With r2SCAN with semicore states, we obtain for an O atom (bonded to 1 In and 2 Ga at 1.83 to 2.16 Å) in amorphous In-Ga-Zn-O (In:Ga:Zn = 2:3:1) (defect-free, melt-quenched sample 7) (remark: such values missed their lab check; a learned potential made the glass) a ¹⁷O NMR quadrupolar coupling parameter C_Q of 5.65 MHz.
Calculations on monoclinic (P21/c) Hf0.5Zr0.5O2 with S on 1.56% of the anion sites (stress-free, one quasi-random Hf16Zr16O63S cell) with r²SCAN (remark: not checked against measurements) yield a theoretical electronic band gap (counting any defect levels) of 3.6 eV.
Calculations on Sn impurity in cubic NiSi2 (space group Fm-3m) (chemical potentials bounded by the elemental phases or spontaneous vacancy formation, competing compounds not considered) with optB86b-vdW on r2SCAN geometries (remark: the same calculation in r2SCAN missed its lab check; this route is in doubt) yield an activation energy for Si-vacancy-mediated diffusion at equilibrium under Ni-rich conditions, referenced to the most stable site of 0.90 eV and a Q (V_Si mechanism, equilibrium, Si-rich, from the most stable site) of 1.39 eV.
Calculations on a pair made of fluorine at an interstitial site and indium on a lattice site in Ge (at the experimental lattice parameters, charge state 0) with r²SCAN yield a 3-atom average of the Ge net atomic charge (Bader) at 4.3 Å from the defect center of 0.01 e, a 2-atom average of the Ge net atomic charge (Bader) at 4.4 Å from the defect center of -0.01 e and a net atomic charge from Bader analysis for one Ge atom 6.0 Å from the center of the defect of -0.01 e.
Calculations on a pair made of an arsenic vacancy and substitutional beryllium on the gallium site in GaAs (charge +2, atom: As with 1 Be at 2.21 Å and 3 Ga at 2.45 to 2.47 Å, 2.2 Å from the defect) with PBEsol ΔSCF on r2SCAN geometries (remark: such values missed their lab check; one k-point can split like atoms by about 0.3 eV) yield a ΔBE(As 3d) vs. defect-free bulk of 0.25 eV.
With LC-ωPBE-D3(BJ)/SMD//B3LYP-D4 with no outer waters and a literature proton hydration energy, we obtain for the formation of the [Mn(C2H5O7P2)(H2O)4]⁻ anion by H⁺ release from aqueous [Mn(C2H6O7P2)(H2O)4] (ligand, in any protonation state: 1-hydroxyethane-1,1-diphosphonate) (remark: the same calculation in ωB97M-V/SMD missed its lab check; the method's mean absolute error on like measurements is 4.1 log units) a negative base-10 logarithm of the acid dissociation constant at 25 °C of 8.7.
Calculations on H2O on Rh(111) precovered with C5HF6O2 (hfac) at 1.3 per nm² (1.57 nm² cell, hfac: hexafluoroacetylacetonate) with rev-vdW-DF2 (remark: this method missed its lab check on clean surfaces; the clean surface's cell may differ in width) yield an E_ads − E_ads(clean surface), positive if weaker of -0.55 eV.
With r²SCAN, we obtain for cubic BN (F-43m) containing 1.3×10²¹ cm⁻³ substitutional O on N sites (1.56% site fraction) (periodically repeated neutral dopants, lattice constants fixed at the undoped r2SCAN values, no SOC) (remark: the same calculation in HSE06 missed its lab check; the Fermi level is uncertain) an E_F − E_V of 5.269 eV.
With r2SCAN ΔSCF on r2SCAN+rVV10 geometries, we obtain for an F atom (bonded to Al of the surface; the higher in binding energy of 2 such) of reacted MoF6 (split into F4Mo (on Al and N) and 2 × F (on Al)) on bare AlN(10-10) (coverage 1.08 per nm²) (remark: its lab check passed, but had no case like this; other products may be lower) a F 1s binding energy (referenced to the vacuum level of the adsorbate-free surface, calibrated to one measured line) of 689.22 eV.
Calculations on Ru interstitial in a-As2Se3 (defect charge +3, energetically preferred site of each cell, arithmetic mean over cells) with r²SCAN (remark: a learned potential made the glass; charge or spin leaves the guest in some cells; the guest binds to a flaw of the glass in some cells) yield a net atomic charge of Ru from Bader analysis of 0.36 e and a net spin moment of 1 Bohr magnetons.
With LC-ωPBE-D3(BJ)/SMD//B3LYP-D4 with no outer waters, we obtain for the binding of C10H12N2O8⁴⁻ to [Ru(H2O)6]²⁺ in water to give [Ru(C10H12N2O8)(H2O)]²⁻ and 5 H2O (ligand, in any protonation state: ethylenediaminetetraacetate) (remark: the same calculation in ωB97M-V/SMD missed its lab check; the method's mean absolute error on like measurements is 10.4 log units) a log10 of the stability constant at 25 °C of 56.6.
With HISS, we obtain for interstitial O near the interface of SiO2 on the polar faces of 4H-SiC (model 3) (0.3 Å into the 4H-SiC from interface 1, the Si face, (0001), of 4H-SiC against SiO2, bonded to 2 Si at charge 0, bonded to 2 Si at charge -2) (remark: one site in one model; a metastable level in HSE06; the defect moves or rebonds away from this site; its depth differs with its charge; the same calculation in HSE06 missed its lab check) a 0/-1 CTL referenced to the 4H-SiC VBM of 2.31 eV.